[r2SCAN+rVV10] clean (001) surface of silicon with 2×1 periodicity, reaction BCl3(g) → BCl2* + Cl* (dissociative adsorption; the two halves go to neighbouring atoms of two dimers in one row) at whichever two nearby dimer atoms give the lowest path (bare Si and bare Si), 2.36 nm² surface cell (remark: not checked against measurements): adsorption energy before reaction (negative if bound) = -1.13 eV, reaction energy (from the separated reactants to the product, at the best site found) = -2.36 eV
[ωB97M-V//r2SCAN+rVV10] bare α-quartz SiO2(0001), closed by siloxane bridges, reaction HfCl4 → HfCl3* + Cl* (dissociative adsorption), 1.44 nm² surface cell (remark: not checked against measurements): adsorption energy before reaction (negative if bound) = -0.44 eV, reaction energy (from the separated reactants to the product, at the best site found) = 2.81 eV